Simulation summary

When Y3Cu2Ag in P4/mmm (with the lattice vectors of Y3Au2Ag) is calculated with DFT (PBEsol), the (ρλ)_c is 16.26 10⁻¹⁶ Ω m². We ran DFT (r2SCAN) on Y2HfIn3 in P4/mmm and found that its (ρλ)_c is 24.19 10⁻¹⁶ Ω m². We ran DFT (r2SCAN) on BaGa3Si in I4mm and found that its (ρλ)_c is 99.01 10⁻¹⁶ Ω m². When HfAlB4 in P6/mmm (1 + 1 superlattice) is calculated with DFT (PBEsol), the (ρλ)_c is 13.22 10⁻¹⁶ Ω m². We ran DFT (PBEsol) on Sr2Ca in I4/mmm and found that its (ρλ)_c is 22.90 10⁻¹⁶ Ω m². When Sc2Au3Zn in P-3m1 is calculated with DFT (r2SCAN), the (ρλ)_c is 9.809 10⁻¹⁶ Ω m². We ran DFT (r2SCAN) on BaPt3B2 in P6/mmm (with the lattice vectors of BaRh3B2) and found that its (ρλ)_c is 9.859 10⁻¹⁶ Ω m². We ran DFT (r2SCAN) on TaVGe in I4/mmm and found that its (ρλ)_c is 13.52 10⁻¹⁶ Ω m² and its energy relative to the P4/nmm phase is 10.15 meV atom⁻¹. We ran DFT (r2SCAN) on SrHf2Pt2 in I4/mmm and found that its (ρλ)_c is 23.24 10⁻¹⁶ Ω m². When ScPdSi in P6_3/mmc (with the lattice vectors of LaPdSi) is calculated with DFT (PBEsol), the (ρλ)_c is 20.10 10⁻¹⁶ Ω m². When AlB2-type zirconium diboride in P6/mmm is calculated with r2SCAN+D3(BJ)-ATM, the (ρλ)_c is 24.09 10⁻¹⁶ Ω m². We ran DFT (r2SCAN) on Zn2Si in R-3m and found that its (ρλ)_c is 17.66 10⁻¹⁶ Ω m². When InPt2Te3 in P-3m1 is calculated with DFT (r2SCAN), the (ρλ)_c is 15.77 10⁻¹⁶ Ω m². We ran DFT (r2SCAN) on LaAg2Al3 in P6/mmm (with the lattice vectors of LaPd2Al3) and found that its (ρλ)_c is 23.84 10⁻¹⁶ Ω m². When YZrInGa in P4mm is calculated with DFT (r2SCAN), the (ρλ)_c is 22.66 10⁻¹⁶ Ω m². We ran DFT (PBEsol) on TiNi2Al3 in P-3m1 (on the lattice of CoNi2Al3) and found that its (ρλ)_c is 8.117 10⁻¹⁶ Ω m². When IrCuZn4 in P4/mmm is calculated with DFT (PBEsol), the (ρλ)_c is 11.85 10⁻¹⁶ Ω m². We ran DFT (PBEsol) on Nb2N (diniobium nitride) in P6_3/mmc (with the lattice vectors of Mo2N) and found that its (ρλ)_c is 24.11 10⁻¹⁶ Ω m². We ran DFT (PBEsol) on SrPt3Si2 in P6/mmm and found that its (ρλ)_c is 6.707 10⁻¹⁶ Ω m², its polycrystalline Poisson's ratio ν (Hill average) is 0.350, its longitudinal sound speed in the polycrystalline material is 4.426 km/s, its isotropic aggregate VS is 2.124 km/s and its elastic Debye temperature θD is 275.0 K. When Ti3MoGe2 in P4/mmm is calculated with DFT (r2SCAN), the (ρλ)_c is 11.23 10⁻¹⁶ Ω m². When Mg2WAu3 in P4/mmm is calculated with DFT (r2SCAN), the (ρλ)_c is 16.48 10⁻¹⁶ Ω m². When SrGa5 in P6/mmm is calculated with DFT (r2SCAN), the (ρλ)_c is 21.66 10⁻¹⁶ Ω m². When LaPtIn3 in I4mm is calculated with r2SCAN+rVV10, the (ρλ)_c is 18.30 10⁻¹⁶ Ω m². When Ti4AuCu in P4/mmm (with the lattice vectors of Ti4NiCu) is calculated with DFT (r2SCAN), the (ρλ)_c is 32.81 10⁻¹⁶ Ω m². When BaAuIn2Ge in I4mm (on the lattice of BaAuAl2Ge) is calculated with DFT (r2SCAN), the (ρλ)_c is 52.73 10⁻¹⁶ Ω m². We ran DFT (PBEsol) on Zr4MgSn in I422 (on the lattice of Zr4AlSn) and found that its (ρλ)_c is 13.78 10⁻¹⁶ Ω m². We ran DFT (r2SCAN) on Mg5In in R32 and found that its (ρλ)_c is 10.88 10⁻¹⁶ Ω m². We ran DFT (r2SCAN) on Cu2GaGe3 in P-4m2 and found that its (ρλ)_c is 9.638 10⁻¹⁶ Ω m². When V2WTa2 in R-3m (on the lattice of V2WMo2) is calculated with DFT (r2SCAN), the (ρλ)_c is 5.222 10⁻¹⁶ Ω m². We ran DFT (PBEsol) on CaYB4 in P6/mmm (with the lattice vectors of CaScB4) and found that its (ρλ)_c is 89.12 10⁻¹⁶ Ω m². We ran SCAN on InSn in P4/mmm and found that its (ρλ)_c is 8.665 10⁻¹⁶ Ω m². When Rh2AlB2 in I4/mmm is calculated with DFT (r2SCAN), the (ρλ)_c is 31.51 10⁻¹⁶ Ω m².